Relaxed structures from a DFT study of interstitial Si near the interface of Si4O5N2 on Si(001)

They can include metastable forms and reference structures, such as a clean host or a free molecule. Learned potentials proposed many of the starting structures, and made any amorphous part.

A periodic cell (H6N22O54Si155, charge -2), relaxed in r2SCAN:
237
Lattice="11.5491 0 0 0 11.5491 0 -0.5436 -0.5228 28.8671" pbc="T T T"
O 10.885 7.313 0.165
O 0.382 11.349 0.316
O 3.286 11.321 0.322
Si 9.287 3.825 0.525
O 5.123 6.034 0.581
Si 4.558 7.55 0.633
Si 4.931 11.263 0.626
Si 10.295 11.329 0.62
Si 5.183 3.292 0.837
Si 2.218 3.603 0.768
Si 9.444 7.456 1.014
Si 2.271 7.603 1.04
Si 1.837 11.364 1.136
Si 9.569 1.782 1.791
O 5.599 8.101 1.759
Si 5.478 5.253 2.026
Si 5.492 1.462 2.127
Si 1.819 5.562 2.089
Si 9.568 9.543 2.059
Si 9.395 5.498 2.195
Si 1.855 1.828 2.268
Si 5.555 9.673 2.265
Si 1.825 9.438 2.399
Si 7.599 1.732 3.238
Si 11.354 1.857 3.406
Si 7.409 5.609 3.389
Si 11.402 5.566 3.434
Si 7.614 9.653 3.412
Si 3.687 5.585 3.53
Si 3.722 1.724 3.643
Si 11.367 9.438 3.565
Si 3.719 9.569 3.73
Si 7.507 3.658 4.712
Si 7.519 7.605 4.7
Si 7.607 -0.045 4.807
Si 11.375 7.487 4.844
Si 11.377 11.455 4.789
Si 3.722 3.693 4.913
Si 11.383 3.701 4.85
Si 3.732 7.531 4.888
Si 3.678 11.446 5.053
Si 9.422 3.707 6.149
Si 9.421 7.537 6.145
Si 1.693 -0.107 6.239
Si 5.699 -0.104 6.209
Si 9.492 -0.098 6.192
Si 1.759 3.688 6.216
Si 5.671 3.686 6.202
Si 1.765 7.536 6.191
Si 5.68 7.566 6.182
Si 5.678 5.637 7.532
Si 9.438 5.631 7.531
Si 1.739 9.488 7.52
Si 5.669 9.505 7.521
Si 9.464 9.491 7.502
Si 1.75 1.789 7.591
Si 5.665 1.785 7.575
Si 9.474 1.806 7.56
Si 1.768 5.627 7.559
Si 3.703 9.537 8.819
Si -0.16 1.793 8.937
Si 3.714 1.772 8.88
Si 7.564 1.776 8.94
Si 3.724 5.641 8.874
Si 7.554 5.639 8.939
Si 11.377 5.637 8.905
Si -0.166 9.499 8.881
Si 7.566 9.508 8.905
Si 3.708 -0.135 10.248
Si 3.722 3.692 10.212
Si -0.15 7.599 10.241
Si 3.71 7.628 10.162
Si -0.148 -0.147 10.289
Si 7.551 -0.142 10.316
Si -0.145 3.708 10.277
Si 7.549 3.698 10.275
Si 7.557 7.594 10.263
Si 1.823 7.621 11.543
Si 1.812 -0.132 11.631
Si 1.825 3.682 11.577
Si 5.608 3.685 11.602
Si 9.473 3.66 11.607
Si 9.491 7.617 11.605
Si 5.592 7.658 11.559
Si 5.593 -0.125 11.658
Si 9.488 -0.144 11.669
Si 9.54 5.634 12.831
Si 1.889 5.664 12.811
Si 5.565 5.695 12.802
Si 1.779 1.787 13.002
Si 5.609 1.793 13.036
Si 9.465 1.771 13.038
Si 1.848 9.492 12.996
Si 5.593 9.515 13.044
Si 9.468 9.499 13.053
Si 7.53 5.722 13.999
Si -0.024 5.552 14.095
Si 3.731 5.688 14.28
Si -0.08 9.48 14.318
Si 7.533 1.727 14.415
Si -0.148 1.753 14.387
Si 3.68 1.818 14.417
Si 7.5 9.6 14.416
Si 3.709 9.465 14.5
Si 7.501 3.859 15.369
Si -0.019 7.445 15.449
Si 7.535 7.538 15.493
Si -0.099 3.748 15.648
Si -0.221 -0.199 15.723
Si 3.666 3.815 15.719
Si 3.651 -0.096 15.809
Si 3.763 7.476 15.866
Si 7.533 -0.116 15.969
Si 9.438 4.659 16.37
Si 9.538 7.034 16.544
Si 5.7 4.412 16.755
Si 5.828 6.762 16.906
Si 1.713 6.865 16.931
Si 1.657 0.183 17.051
H 1.65 1.679 17.095
Si 1.77 4.366 17.061
Si 9.566 -0.155 17.27
Si 5.479 -0.114 17.299
O 7.891 2.142 17.75
Si 9.529 2.432 17.991
N 9.382 4.251 18.046
O 5.236 10.026 18.178
O 9.635 9.978 18.215
O 5.951 3.877 18.321
N 9.602 7.255 18.285
O 1.341 7.744 18.284
N 5.441 1.219 18.498
O 6.304 6.862 18.485
O 1.949 3.657 18.566
Si 6.635 2.457 18.679
Si 9.651 5.645 18.969
Si 9.405 8.725 19.219
Si 1.765 -0.118 19.406
O 11.172 5.468 19.528
O 9.951 2.206 19.564
O 3.396 8.55 19.614
Si 4.376 9.841 19.564
N 3.463 -0.238 19.715
Si 1.786 8.293 19.732
Si 4.431 1.169 19.886
Si 7.166 7.004 19.851
N 7.818 8.622 19.881
N 1.04 1.442 20.096
Si 1.919 3.01 20.061
N 1.158 9.9 20.07
O 7.143 2.359 20.213
N 8.468 5.859 20.195
Si 10.929 1.43 20.558
N 3.47 2.468 20.618
O 10.364 8.865 20.603
O 10.522 -0.128 20.696
O 7.516 -0.317 20.764
O 1.366 7.063 20.781
O 5.439 9.615 20.761
Si 0.442 5.674 20.886
H 6.171 6.867 20.918
O 1.332 4.259 21.023
Si 7.051 9.689 20.966
Si -0.199 10.09 21.088
Si 6.957 1.135 21.279
N 5.276 0.999 21.448
Si 8.984 5.557 21.779
O 10.567 2.155 21.972
Si 3.816 1.575 22.137
N 10.721 5.815 22.085
H 2.792 0.53 22.164
O 8.65 4.042 22.252
O 7.915 1.555 22.512
O 7.37 9.182 22.498
O 8.038 6.565 22.639
O 0.373 10.37 22.621
Si 9.168 2.58 22.683
O 5.59 7.457 23.348
Si 7.196 7.777 23.287
O 3.874 2.059 23.697
H 1.206 4.71 23.781
Si 10.921 6.148 23.752
O 10.741 7.739 24.083
Si 0.844 10.925 24.108
O 9.522 2.544 24.244
N 0.835 5.468 24.339
O 3.17 8.117 24.309
O 2.328 0.021 24.399
H 7.05 4.359 24.38
O -0.192 0.563 24.506
O 9.622 5.527 24.518
Si 4.653 7.537 24.665
N 7.772 7.756 24.91
Si 3.473 1.052 24.95
N 0.798 9.516 25.09
Si 10.4 1.644 25.236
N 7.063 4.965 25.186
Si 8.338 6.101 25.328
Si 10.848 8.753 25.35
O 4.803 0.244 25.428
O 4.559 6.056 25.366
Si 2.135 8.547 25.508
O 9.714 9.893 25.49
N 5.311 8.653 25.795
Si 1.321 5.58 25.989
Si 6.991 8.842 26.017
N 7.229 10.571 26.035
O -0.296 2.708 26.087
O 9.354 0.863 26.182
O 2.974 1.971 26.186
Si 5.684 5.168 26.173
O 1.771 7.12 26.201
O 2.444 4.504 26.441
Si 8.86 10.906 26.444
Si 5.867 -0.072 26.64
O 2.9 9.435 26.611
O 10.867 7.917 26.726
N 5.051 3.696 26.797
N -0.022 5.277 27.03
N 8.825 6.195 26.953
Si 3.365 3.312 27.051
Si 4.384 9.128 27.152
O 6.423 1.317 27.263
Si -0.372 3.636 27.405
O 6.249 6.051 27.424
Si 10.419 6.524 27.434
O 7.365 8.391 27.538
Si 6.034 2.764 27.923
N 5.051 10.546 27.872
Si 7.579 6.822 27.96
O 9.086 10.635 28.019
O 9.792 3.577 28.189
O 4.281 7.891 28.17
O 0.653 2.914 28.395
O 7.383 3.447 28.486
H 1.193 7.302 28.552
N 3.166 3.01 28.761

A periodic cell (H6N22O54Si155, charge -1, net moment 1 μB), relaxed in r2SCAN:
237
Lattice="11.5491 0 0 0 11.5491 0 -0.5436 -0.5228 28.8671" pbc="T T T"
O 10.901 7.3 0.156
O 0.396 11.347 0.315
O 3.304 11.32 0.332
Si 10.303 11.378 0.546
Si 9.293 3.833 0.562
O 5.155 6.024 0.594
Si 4.947 11.25 0.633
Si 2.208 3.581 0.715
Si 4.575 7.534 0.654
Si 5.197 3.289 0.839
Si 9.462 7.445 1.006
Si 2.279 7.587 1.026
Si 1.849 11.353 1.132
Si 9.571 1.779 1.806
O 5.579 8.076 1.817
Si 5.487 5.241 2.041
Si 9.565 9.559 1.996
Si 5.497 1.455 2.132
Si 1.808 5.539 2.058
Si 9.39 5.507 2.22
Si 1.852 1.823 2.252
Si 5.549 9.662 2.285
Si 1.828 9.422 2.387
Si 7.599 1.715 3.254
Si 11.361 1.85 3.412
Si 7.408 5.601 3.412
Si 11.408 5.555 3.434
Si 7.625 9.646 3.4
Si 3.674 5.564 3.517
Si 11.357 9.442 3.532
Si 3.717 1.716 3.636
Si 3.707 9.56 3.738
Si 7.516 3.642 4.721
Si 7.518 7.602 4.703
Si 7.605 -0.065 4.814
Si 11.372 7.487 4.822
Si 11.382 11.442 4.787
Si 3.722 3.68 4.911
Si 11.39 3.693 4.854
Si 3.725 7.512 4.876
Si 3.669 11.44 5.052
Si 9.423 7.526 6.137
Si 9.496 -0.111 6.191
Si 1.763 3.673 6.219
Si 5.671 3.665 6.202
Si 9.429 3.692 6.154
Si 1.76 7.524 6.178
Si 5.668 7.55 6.182
Si 1.694 11.43 6.249
Si 5.687 11.426 6.216
Si 5.679 5.614 7.536
Si 9.435 5.617 7.531
Si 1.745 9.465 7.522
Si 5.659 9.481 7.536
Si 9.468 9.473 7.504
Si 1.751 1.78 7.601
Si 5.66 1.768 7.584
Si 9.477 1.79 7.565
Si 1.766 5.616 7.555
Si 3.695 9.491 8.847
Si -0.157 1.776 8.944
Si 3.713 1.761 8.9
Si 7.565 1.757 8.942
Si 3.722 5.617 8.877
Si 7.555 5.621 8.943
Si 11.377 5.623 8.9
Si -0.157 9.477 8.879
Si 7.567 9.484 8.907
Si 3.704 -0.163 10.245
Si 3.715 3.683 10.244
Si -0.148 7.577 10.238
Si 3.721 7.574 10.201
Si -0.139 -0.172 10.284
Si 7.556 -0.163 10.312
Si -0.145 3.695 10.274
Si 7.55 3.678 10.278
Si 7.562 7.572 10.27
Si 1.813 -0.167 11.638
Si 5.589 -0.17 11.642
Si 1.801 3.658 11.616
Si 5.619 3.691 11.625
Si 9.478 3.652 11.607
Si 1.806 7.556 11.564
Si 5.612 7.627 11.598
Si 9.498 7.616 11.606
Si 9.5 -0.182 11.658
Si 9.546 5.631 12.824
Si 1.847 5.62 12.894
Si 5.639 5.68 12.885
Si 1.776 1.744 13.033
Si 9.485 1.744 13.006
Si 5.576 1.759 12.991
Si 1.849 9.443 12.98
Si 5.637 9.498 13.065
Si 9.421 9.486 13.072
Si 7.632 5.765 14.104
Si -0.098 5.518 14.176
Si 7.516 1.735 14.296
Si 3.749 5.657 14.29
Si -0.089 9.424 14.281
Si -0.158 1.699 14.413
Si 3.689 1.787 14.436
Si 3.712 9.424 14.466
Si 7.498 9.74 14.5
Si 7.555 3.814 15.343
Si -0.025 7.431 15.491
Si 7.582 7.651 15.531
Si -0.045 3.688 15.705
Si 3.725 3.795 15.738
Si -0.227 11.249 15.736
Si 3.585 -0.165 15.784
Si 3.79 7.459 15.847
Si 7.408 0.243 16.179
Si 9.422 4.084 16.686
Si 5.779 4.414 16.728
Si 9.568 7.311 16.735
Si 5.864 6.784 16.882
Si 1.754 6.881 16.93
H 1.677 1.671 17.026
Si 1.631 0.177 17.065
Si 1.836 4.365 17.074
Si 9.481 -0.196 17.198
O 7.43 1.758 17.164
Si 5.33 -0.168 17.332
N 9.399 5.666 17.289
O 9.37 3.238 18.111
Si 10.153 1.791 18.175
O 1.402 7.811 18.25
O 6.124 3.816 18.251
O 5.129 10.003 18.258
Si 6.62 2.28 18.43
N 9.815 7.773 18.424
N 5.254 1.226 18.457
O 6.287 6.957 18.465
O 9.476 10.365 18.527
O 1.996 3.663 18.574
Si 9.725 6.116 18.885
Si 1.756 -0.074 19.436
O 11.119 5.486 19.435
Si 9.339 9.034 19.438
Si 1.714 8.357 19.733
Si 4.309 9.878 19.673
N 3.421 -0.198 19.821
Si 7.125 7.077 19.841
O 3.325 8.598 19.756
Si 4.382 1.233 19.902
O 7.38 2.106 19.862
N 7.742 8.692 19.984
N 1.094 1.478 20.128
Si 1.936 3.048 20.084
N 8.501 5.981 20.066
N 1.05 9.964 20.051
Si 10.918 1.482 20.297
N 3.472 2.545 20.675
O 1.254 7.115 20.735
O 7.537 -0.338 20.837
Si 0.389 5.697 20.818
O 10.235 9.105 20.846
H 6.138 6.821 20.893
O 5.367 9.684 20.877
O 10.576 0.068 21.008
O 1.303 4.319 20.98
Si 6.972 9.727 21.088
Si 7.024 1.167 21.15
Si -0.183 10.224 21.219
O 10.32 2.628 21.287
N 5.352 1.152 21.38
Si 8.969 5.676 21.684
N 10.695 5.848 22.03
H 2.945 0.553 22.216
Si 3.904 1.654 22.169
O 8.492 4.222 22.221
O 7.935 1.713 22.365
Si 9.159 2.768 22.411
O 8.079 6.732 22.534
O 7.288 9.272 22.625
O 0.53 10.364 22.685
Si 7.199 7.818 23.32
O 5.611 7.421 23.373
O 3.963 2.103 23.739
H 1.233 4.742 23.725
Si 10.921 6.164 23.71
O 9.861 2.579 23.839
O 10.785 7.755 24.062
Si 0.947 10.93 24.168
H 7.028 4.416 24.321
N 0.824 5.462 24.307
O 3.195 8.112 24.337
O 2.435 0.005 24.427
O -0.067 0.589 24.529
O 9.616 5.552 24.472
Si 4.672 7.522 24.687
N 7.802 7.75 24.927
Si 3.546 1.068 24.968
Si 10.421 1.688 25.046
N 0.838 9.522 25.144
N 7.076 4.96 25.171
Si 8.352 6.093 25.326
Si 10.876 8.763 25.337
O 4.867 0.261 25.449
O 4.566 6.039 25.382
O 9.752 9.918 25.438
Si 2.161 8.529 25.541
O 9.217 0.923 25.805
N 5.344 8.628 25.821
O -0.449 2.743 26.047
Si 1.323 5.562 25.959
Si 7.024 8.832 26.038
N 7.245 10.555 26.036
O 3.003 1.962 26.201
Si 5.703 5.157 26.171
O 1.775 7.096 26.201
Si 8.874 10.979 26.311
O 2.455 4.49 26.411
Si 5.906 -0.08 26.665
O 10.851 7.917 26.711
O 2.93 9.396 26.657
N 5.074 3.686 26.805
Si 3.381 3.314 27.048
N -0.014 5.266 27.011
N 8.841 6.16 26.951
Si 4.423 9.108 27.175
O 6.463 1.304 27.303
Si -0.383 3.629 27.385
O 6.269 6.042 27.422
Si 10.433 6.516 27.421
O 7.419 8.383 27.557
Si 6.06 2.76 27.932
N 5.083 10.535 27.89
O 9.181 10.876 27.899
Si 7.602 6.801 27.958
O 4.341 7.886 28.212
O 0.707 2.872 28.287
O 9.857 3.601 28.293
O 7.416 3.445 28.486
H 1.211 7.292 28.536
N 3.185 3.016 28.763

A periodic cell (H6N22O54Si155, charge -1, net moment 1 μB), relaxed in r2SCAN:
237
Lattice="11.5491 0 0 0 11.5491 0 -0.5436 -0.5228 28.8671" pbc="T T T"
O 10.884 7.309 0.162
O 0.374 11.347 0.334
O 3.284 11.317 0.333
Si 9.285 3.825 0.519
O 5.12 6.03 0.582
Si 4.558 7.548 0.635
Si 4.93 11.257 0.622
Si 10.286 11.323 0.618
Si 5.173 3.288 0.83
Si 2.209 3.6 0.765
Si 9.442 7.452 1.005
Si 2.269 7.601 1.036
Si 1.834 11.361 1.141
Si 9.569 1.78 1.789
O 5.59 8.09 1.775
Si 5.472 5.248 2.024
Si 5.489 1.46 2.126
Si 1.819 5.561 2.088
Si 9.568 9.533 2.059
Si 9.395 5.498 2.193
Si 1.855 1.826 2.272
Si 5.551 9.667 2.266
Si 1.823 9.433 2.4
Si 7.597 1.728 3.239
Si 11.352 1.857 3.407
Si 7.408 5.602 3.387
Si 11.402 5.563 3.433
Si 7.612 9.648 3.412
Si 3.686 5.582 3.531
Si 3.722 1.72 3.645
Si 11.366 9.433 3.567
Si 3.715 9.567 3.732
Si 7.512 3.653 4.709
Si 7.517 7.6 4.695
Si 7.605 -0.048 4.803
Si 11.378 7.482 4.842
Si 11.376 11.453 4.784
Si 3.725 3.691 4.913
Si 11.385 3.701 4.85
Si 3.732 7.528 4.885
Si 3.675 11.444 5.053
Si 9.424 3.708 6.149
Si 9.419 7.537 6.138
Si 1.69 -0.106 6.236
Si 5.698 -0.104 6.205
Si 9.492 -0.095 6.186
Si 1.761 3.686 6.214
Si 5.676 3.681 6.198
Si 1.767 7.533 6.191
Si 5.677 7.565 6.18
Si 5.684 5.632 7.53
Si 9.435 5.632 7.53
Si 1.739 9.488 7.518
Si 5.671 9.505 7.521
Si 9.465 9.491 7.498
Si 1.749 1.789 7.589
Si 5.668 1.782 7.574
Si 9.475 1.805 7.559
Si 1.771 5.623 7.56
Si 3.704 9.538 8.817
Si -0.157 1.794 8.936
Si 3.716 1.772 8.874
Si 7.567 1.777 8.939
Si 3.732 5.635 8.87
Si 7.556 5.639 8.941
Si 11.378 5.639 8.901
Si -0.165 9.501 8.878
Si 7.569 9.509 8.903
Si 3.713 -0.132 10.243
Si 3.726 3.685 10.21
Si -0.146 7.6 10.235
Si 3.721 7.624 10.152
Si -0.142 -0.146 10.286
Si 7.558 -0.142 10.312
Si -0.145 3.71 10.271
Si 7.552 3.698 10.274
Si 7.562 7.597 10.26
Si 1.83 7.625 11.532
Si 1.818 -0.13 11.63
Si 1.824 3.685 11.576
Si 5.613 3.684 11.605
Si 9.475 3.666 11.607
Si 9.495 7.623 11.601
Si 5.594 7.66 11.557
Si 5.597 -0.125 11.653
Si 9.494 -0.143 11.665
Si 9.538 5.642 12.826
Si 1.894 5.673 12.805
Si 5.567 5.696 12.801
Si 1.783 1.791 13.005
Si 5.614 1.789 13.037
Si 9.47 1.774 13.033
Si 1.859 9.49 12.99
Si 5.6 9.518 13.042
Si 9.473 9.504 13.052
Si 7.531 5.724 13.997
Si -0.021 5.583 14.078
Si 3.734 5.694 14.276
Si -0.07 9.493 14.31
Si 7.541 1.726 14.411
Si -0.144 1.766 14.384
Si 3.686 1.82 14.416
Si 7.509 9.602 14.418
Si 3.717 9.467 14.497
Si 7.519 3.857 15.365
Si -0.007 7.46 15.446
Si 7.546 7.537 15.489
Si -0.061 3.781 15.612
Si -0.21 -0.192 15.723
Si 3.683 3.819 15.713
Si 3.656 -0.098 15.805
Si 3.774 7.481 15.864
Si 7.536 -0.12 15.975
Si 9.466 4.646 16.366
Si 9.553 7.031 16.537
Si 5.716 4.413 16.75
Si 5.839 6.764 16.903
Si 1.722 6.875 16.93
Si 1.666 0.184 17.052
H 1.679 1.681 17.081
Si 1.789 4.371 17.06
Si 9.574 -0.156 17.266
Si 5.477 -0.113 17.302
O 7.877 2.14 17.752
Si 9.509 2.429 18.009
N 9.385 4.248 18.041
O 5.23 10.025 18.171
O 9.637 9.972 18.199
O 5.946 3.879 18.316
N 9.599 7.248 18.276
O 1.339 7.749 18.279
N 5.431 1.22 18.496
O 6.306 6.859 18.48
O 1.945 3.653 18.557
Si 6.622 2.457 18.685
Si 9.65 5.642 18.97
Si 9.404 8.723 19.211
Si 1.762 -0.121 19.41
O 11.172 5.468 19.522
O 9.939 2.205 19.575
O 3.394 8.546 19.607
Si 4.374 9.838 19.562
N 3.46 -0.242 19.713
Si 1.785 8.292 19.731
Si 7.166 7.004 19.85
Si 4.425 1.166 19.889
N 7.817 8.622 19.871
N 1.034 1.441 20.088
Si 1.915 3.007 20.058
N 1.155 9.899 20.068
O 7.132 2.36 20.215
N 8.467 5.857 20.192
Si 10.924 1.425 20.562
N 3.465 2.466 20.615
O 10.364 8.86 20.591
O 10.518 -0.134 20.688
O 7.511 -0.316 20.757
O 1.364 7.061 20.775
O 5.439 9.612 20.753
Si 0.439 5.672 20.883
H 6.168 6.869 20.915
O 1.329 4.257 21.016
Si 7.051 9.688 20.962
Si -0.203 10.085 21.086
Si 6.951 1.133 21.282
N 5.27 0.995 21.448
Si 8.982 5.552 21.778
O 10.567 2.146 21.977
Si 3.81 1.574 22.139
N 10.719 5.813 22.081
H 2.784 0.532 22.162
O 8.652 4.036 22.248
O 7.913 1.551 22.511
O 7.37 9.177 22.491
O 8.034 6.561 22.635
O 0.368 10.365 22.618
Si 9.167 2.575 22.686
O 5.588 7.456 23.346
Si 7.194 7.775 23.284
O 3.87 2.057 23.698
Si 10.919 6.146 23.748
H 1.21 4.714 23.777
O 10.736 7.737 24.078
Si 0.841 10.92 24.106
O 9.518 2.539 24.247
N 0.832 5.467 24.337
O 3.167 8.114 24.311
O 2.326 0.014 24.397
H 7.041 4.36 24.376
O -0.195 0.556 24.506
O 9.62 5.524 24.515
Si 4.65 7.535 24.662
Si 3.469 1.046 24.949
N 7.77 7.753 24.907
N 0.795 9.511 25.09
Si 10.4 1.638 25.236
N 7.06 4.96 25.187
Si 8.335 6.097 25.323
Si 10.845 8.749 25.346
O 4.8 0.242 25.428
O 4.555 6.054 25.366
Si 2.132 8.542 25.51
O 9.712 9.888 25.491
N 5.309 8.649 25.795
Si 1.317 5.577 25.986
Si 6.989 8.839 26.014
N 7.227 10.569 26.036
O -0.294 2.701 26.088
O 9.355 0.86 26.188
O 2.97 1.962 26.189
Si 5.68 5.166 26.17
O 1.77 7.115 26.205
O 2.438 4.498 26.44
Si 8.858 10.902 26.442
Si 5.866 -0.074 26.637
O 2.895 9.428 26.617
O 10.865 7.911 26.723
N 5.046 3.693 26.798
Si 3.359 3.307 27.046
N -0.024 5.271 27.03
N 8.821 6.191 26.951
Si 4.383 9.125 27.149
O 6.422 1.314 27.267
Si -0.379 3.631 27.401
O 6.244 6.044 27.427
Si 10.416 6.52 27.428
O 7.361 8.387 27.537
Si 6.028 2.761 27.919
N 5.049 10.545 27.872
Si 7.574 6.818 27.953
O 9.081 10.628 28.02
O 9.777 3.577 28.178
O 4.289 7.897 28.181
O 0.627 2.906 28.412
O 7.368 3.443 28.508
H 1.187 7.298 28.551
N 3.155 3.006 28.759

A periodic cell (H6N22O54Si155, charge +2), relaxed in HSE06:
237
Lattice="11.5491 0 0 0 11.5491 0 -0.5436 -0.5228 28.8671" pbc="T T T"
O 10.897 7.302 0.191
O 0.36 11.343 0.318
O 3.268 11.304 0.327
Si 10.271 11.405 0.534
Si 9.276 3.829 0.591
O 5.12 6.024 0.595
Si 4.908 11.241 0.619
Si 2.177 3.552 0.66
Si 4.542 7.534 0.655
Si 5.173 3.284 0.838
Si 9.448 7.445 1.02
Si 2.248 7.573 1.04
Si 1.814 11.338 1.125
Si 9.543 1.779 1.832
O 5.553 8.077 1.81
Si 5.444 5.242 2.037
Si 1.769 5.51 2.033
Si 9.528 9.572 1.984
Si 5.461 1.446 2.13
Si 1.819 1.816 2.232
Si 9.348 5.509 2.239
Si 5.513 9.657 2.278
Si 1.79 9.413 2.387
Si 7.56 1.707 3.262
Si 11.339 1.85 3.417
Si 11.379 5.546 3.428
Si 7.361 5.6 3.422
Si 7.589 9.646 3.393
Si 3.624 5.55 3.504
Si 11.317 9.444 3.526
Si 3.679 1.711 3.627
Si 3.67 9.553 3.731
Si 7.476 3.638 4.725
Si 7.476 7.604 4.701
Si 7.564 -0.074 4.819
Si 11.336 7.484 4.809
Si 11.35 11.44 4.782
Si 3.686 3.674 4.906
Si 11.362 3.694 4.858
Si 3.677 7.501 4.862
Si 3.629 11.434 5.045
Si 9.396 3.691 6.149
Si 9.388 7.521 6.126
Si 1.734 3.674 6.224
Si 5.628 3.657 6.205
Si 1.719 7.523 6.174
Si 5.616 7.54 6.169
Si 1.655 11.425 6.244
Si 5.643 11.412 6.218
Si 9.464 11.434 6.184
Si 5.634 5.613 7.533
Si 9.404 5.618 7.526
Si 1.698 9.463 7.518
Si 5.596 9.458 7.534
Si 9.435 9.467 7.492
Si 1.718 1.772 7.597
Si 5.616 1.755 7.582
Si 9.445 1.786 7.554
Si 1.734 5.619 7.56
Si 3.673 1.747 8.906
Si 7.531 1.75 8.923
Si 11.358 1.772 8.936
Si 3.687 5.626 8.891
Si 7.518 5.618 8.928
Si 11.344 5.623 8.902
Si 3.632 9.484 8.856
Si 7.523 9.46 8.875
Si 11.35 9.471 8.883
Si 3.681 3.677 10.236
Si 3.655 7.582 10.232
Si -0.182 -0.171 10.279
Si 3.653 -0.175 10.262
Si -0.177 3.69 10.268
Si 7.514 3.674 10.254
Si -0.173 7.573 10.251
Si 7.538 7.565 10.261
Si 7.498 11.361 10.264
Si 5.563 -0.147 11.633
Si 9.437 3.633 11.584
Si 1.77 3.659 11.608
Si 5.59 3.703 11.604
Si 1.746 7.531 11.635
Si 9.475 7.564 11.614
Si 5.584 7.677 11.571
Si 9.425 11.328 11.606
Si 1.755 -0.18 11.658
Si 5.577 5.723 12.809
Si 9.356 1.695 12.934
Si 9.527 5.576 12.852
Si 1.727 1.756 13.024
Si 5.532 1.781 12.986
Si 1.782 5.564 12.967
Si 1.819 9.445 13.034
Si 9.456 9.46 13.043
Si 5.643 9.541 13.071
Si 7.553 5.824 14.016
Si 11.268 1.56 14.269
Si 7.448 1.781 14.338
Si -0.167 5.362 14.29
Si 3.749 5.722 14.273
Si -0.123 9.32 14.348
Si 3.644 1.833 14.427
Si 3.734 9.487 14.464
Si 7.575 9.637 14.489
Si 7.295 3.924 15.251
Si -0.044 7.295 15.557
Si 7.625 7.572 15.588
Si 10.918 3.372 15.665
Si 3.75 3.858 15.688
Si -0.238 11.236 15.716
Si 3.742 -0.091 15.796
Si 3.862 7.539 15.818
Si 7.569 0.045 15.973
Si 8.927 3.911 16.78
Si 5.677 4.504 16.791
Si 9.575 7.094 16.815
Si 5.878 6.843 16.942
Si 1.863 6.925 16.876
Si 1.696 0.068 16.95
H 1.703 1.667 17.048
Si 5.571 -0.035 17.312
Si 9.601 -0.019 17.323
Si 2.369 4.649 17.38
Si 0.764 3.087 17.474
N 9.393 5.432 17.468
O 8.237 2.765 17.798
O 5.439 10.103 18.201
O 9.302 10.237 18.242
O 6.003 3.96 18.34
O 1.528 7.679 18.288
O 10.244 1.067 18.429
N 5.558 1.348 18.427
O 6.384 7.027 18.494
N 9.864 7.688 18.461
Si 6.825 2.595 18.619
O 2.847 4.429 18.971
Si 9.783 6.054 19.005
N 0.696 2.709 19.17
Si 9.381 9.066 19.345
Si 1.878 11.089 19.281
O 3.628 8.484 19.532
Si 4.535 9.836 19.542
N 3.547 -0.253 19.565
O -0.345 5.501 19.564
Si 11.062 1.598 19.717
Si 2.045 8.118 19.737
Si 4.436 1.247 19.775
Si 7.207 7.094 19.894
Si 2.084 3.459 20.045
N 7.879 8.694 20.047
O 7.353 2.283 20.104
N 8.538 5.961 20.139
N 1.402 9.652 20.096
O 0.504 0.278 20.223
N 3.236 2.309 20.588
O 10.326 9.664 20.605
O 1.506 7.018 20.808
O 5.477 9.695 20.831
O 7.565 -0.296 20.896
H 6.185 6.886 20.919
O 10.181 1.987 20.995
Si 0.467 5.746 20.959
Si 7.074 9.73 21.132
Si 0.177 10.3 21.071
O 1.4 4.407 21.196
N 5.287 1.155 21.297
Si 6.98 1.182 21.251
Si 9.038 5.624 21.746
O 8.829 4.051 22.026
H 2.962 0.272 22.123
Si 3.791 1.476 22.091
N 10.741 5.954 22.088
Si 9.263 2.531 22.272
O 7.891 1.686 22.485
O 8.028 6.566 22.586
O 7.355 9.19 22.63
O 0.483 10.623 22.603
Si 7.199 7.736 23.343
O 5.605 7.406 23.357
O 3.868 2.004 23.615
O 10.13 2.362 23.597
H 1.262 4.774 23.747
Si 10.918 6.153 23.797
O 10.708 7.723 24.148
Si 0.967 10.935 24.194
N 0.823 5.457 24.348
O 3.205 8.058 24.308
O 2.468 -0.047 24.391
H 7.096 4.26 24.448
O 9.594 5.477 24.457
O 0.012 0.551 24.73
Si 4.683 7.487 24.69
Si 3.548 1.045 24.941
N 7.786 7.702 24.94
Si 10.432 1.659 25.022
N 0.843 9.461 25.026
N 7.095 4.916 25.212
O 4.882 0.272 25.414
O 4.598 6.009 25.377
Si 8.359 6.054 25.352
Si 10.871 8.761 25.385
Si 2.172 8.495 25.499
O 9.759 9.918 25.478
O 9.155 0.912 25.661
N 5.335 8.605 25.819
O 10.925 2.815 26.01
Si 1.334 5.556 25.997
Si 7.014 8.811 26.046
N 7.229 10.535 26.03
O 3.009 1.979 26.131
Si 5.716 5.133 26.196
O 1.787 7.091 26.206
Si 8.848 11 26.293
O 2.468 4.489 26.419
O 2.918 9.399 26.596
Si 5.888 -0.095 26.659
N 5.079 3.666 26.815
O 10.897 7.947 26.771
Si 3.385 3.3 27.038
N -0.013 5.273 27.03
N 8.873 6.176 26.959
Si 4.394 9.097 27.161
O 6.438 1.28 27.306
Si -0.423 3.638 27.383
O 6.287 6.032 27.431
Si 10.455 6.536 27.459
O 7.42 8.376 27.558
Si 6.057 2.736 27.944
N 5.046 10.526 27.872
O 9.166 10.989 27.879
Si 7.616 6.799 27.961
O 0.71 2.844 28.199
O 4.284 7.89 28.208
O 9.885 3.624 28.378
O 7.426 3.401 28.48
H 1.196 7.283 28.546
N 3.171 2.983 28.742
